{"compound": "Ga on Si's site near the interface of amorphous SiO2 on amorphous InGaZnO4", "system": "5.7 Å into the amorphous SiO2 from interface 1, at a site bonded to 4 O", "method": "HISS", "remark": "one site in one model; involves a charge at which the stack's own anions bond to each other; the same calculation in HSE06 missed its lab check", "thermodynamic charge-state transition energy (+1/0) measured from the valence band top of amorphous InGaZnO₄ [eV]": 0.52}